Computed values

* RuSe2 (C2/m, #12), sheet, 3 layers: HSE06+D3 cleavage energy 0.35 J m-2
* AlNaSe2 (100) (I4/mcm, #140), 11.3 Å film: HSE06 mean distance to the closest neighbouring atom 2.589 Å, extent of the slab's atomic coordinates along the surface normal 10.39 Å, smallest interatomic separation 2.406 Å
* GaNiV (I4mm, #107), neutral Ni_V, 27-atom cell: HSE06 D(E) averaged from about 0.4 eV below to about 0.4 eV above EF 0.518 states/eV per atom
* Pd6BBi2 (Fm-3m, #225): PET-OMAD-S (machine-learned potential) (remark: without LO-TO splitting) highest optical phonon frequency at Γ 525 cm⁻¹
* GaZnPdSr (R3m, #160), neutral Pd_Ga, 32-atom cell, from the pure elements: r2SCAN E_f -0.11 eV
* Cu3Si (0001) (P63/mmc, #194), 10.2 Å film: LDA electron work function 5.22 eV
* CuAg2SbSe4 (100) (I-42m, #121), 8.6 Å film: HSE06 electron work function 5.22 eV
* Sr2BaO (Fd-3m, #227), K_Sr, 1 in 16: r2SCAN lattice parameter a 11.19 Å, average nearest-neighbor distance at the 2-coordinate dopant site 2.744 Å, atomic volume change ΔΩ/Ω0 1.325 %
* RhCoAs2 (010) (P21/m, #11), 5.3 Å film: r2SCAN (remark: doubtful) D(E) averaged from about 0.2 eV below to about 0.2 eV above EF 0.637 states/eV per atom
* HfTiN2 (P-3m1): PET-MAD-S 1.6 (machine-learned potential) stiffness matrix element C44 184.1 GPa, Poisson's ratio (Hill) 0.254, aggregate compressional wave velocity VP 6.580 km s⁻¹, polycrystalline shear wave velocity 3.778 km s⁻¹, θD from elastic constants 568.8 K
* RbLiZnO2 (C2/m), (110) surface, 12.7 Å film: PBEsol electron affinity 1.66 eV
* NaBS2 (R-3c, #167), Se_S (2-fold site), 1 in 24: HSE06 computed widest gap in the density of states around EF 3.553 eV, computed energy of the lowest unoccupied state relative to the highest occupied state 3.553 eV
* Ir2TiCaGe (100) (I-4m2, #119), 4.0 Å film: mBEEF (remark: doubtful: it includes the strain energy of another functional's geometry) γ_surf 1.49 J m-2
* ZrCuF6 (001) (C2/m, #12), 8.3 Å film: r2SCAN mean distance to the closest neighbouring atom 1.921 Å, extent of the slab's atomic coordinates along the surface normal 8.072 Å, smallest interatomic separation 1.898 Å
* Cu3Sr2O5 (Cmmm, #65): HISS D(E) averaged from about 0.2 eV below to about 0.2 eV above EF 0.247 states/eV per atom
* Pt3TeSSe4 (P3m1): r2SCAN+D3(BJ) D(E) averaged from about 0.4 eV below to about 0.4 eV above EF 0.227 states/eV per atom
* OsK2Br6 (110) (C2/m, #12), 11.7 Å film: PBEsol net magnetic moment μ 0.22 μ_B/atom
* AlNi5 (010) (Pmmn, #59), 11.1 Å film: HSE06 (remark: doubtful: it includes the strain energy of another functional's geometry) γ_surf 1.65 J m-2
* Al8P7As (Amm2), neutral P vacancy (site 2 of 5), 32-atom cell: DSH (remark: doubtful) computed widest gap in the density of states around EF 1.115 eV, M_tot per cell 1 Bohr magnetons
* Al4Cu2Ir (Cmmm, #65): r2SCAN lattice parameter a 6.083 Å, unit-cell edge length b 8.090 Å, unit-cell parameter c 4.075 Å
* Cu3Ni2Co2 (10-11) (R-3m, #166), 8.5 Å film: PBEsol net magnetic moment μ 0.68 μ_B/atom
* L12 Pt3Mn, Nb_Pt, 1 in 24: r2SCAN+rVV10 D(E) averaged from about 0.4 eV below to about 0.4 eV above EF 0.574 states/eV per atom, spin polarization ratio near the Fermi energy 10.64 %, max. atomic spin moment ms 4.115 Bohr magnetons
* ordered In0.5Ga0.5N (100) (Pmc21, #26), 8.3 Å film: LDA ionization potential (IP) 5.55 eV
* Pb3Se2Te (P2/m, #10), neutral V_Pb (site 4 of 4), 24-atom cell: MS2 computed widest gap in the density of states around EF 0.573 eV, computed energy of the lowest unoccupied state relative to the highest occupied state 0.000 eV
* FeHf4 (100) (I4/m, #87), 11.5 Å film: HSE06 (remark: doubtful: it includes the strain energy of another functional's geometry) γ_surf 2.16 J m-2
* Al5GaAs3Sb3 (P3m1, #156), P_As (next to 1 Al and 3 Ga), 1 in 12: SevenNet-l3i5 (machine-learned potential) energy of substitution -0.02 eV
* NbHfCS (P-6m2, #187), Ti_Nb, 1 in 8: PBEsol energy of substitution -0.89 eV
* AlB2N3 (P63mc, #186), In_Al, 12.5% In: HSE06 computed widest gap in the density of states around EF 4.639 eV, computed energy of the lowest unoccupied state relative to the highest occupied state 4.639 eV
* Al2Co3Ir2Ti (P-4m2, #115), neutral V_Co (14-fold site), 32-atom cell, from the pure elements: MACE-MPA-0 (machine-learned potential) E_f 0.94 eV
* ordered InP0.8Sb0.2 (Imm2, #44): PBEsol GH 29.12 GPa, Young's modulus (Voigt–Reuss–Hill average) 75.21 GPa, Poisson's ratio (Hill) 0.291, empirically estimated Vickers hardness 4.397 GPa, aggregate compressional wave velocity VP 4.431 km s⁻¹, polycrystalline shear wave velocity 2.405 km s⁻¹
* Ga2IrTi5 (I4/mmm, #139): MACE-MPA-0 (machine-learned potential) lowest Γ-point phonon frequency excluding acoustic modes (imaginary reported as negative) 82.07 cm⁻¹
* Cd4At7Cl (P1, #1): r2SCAN volume 45.3 A^3/atom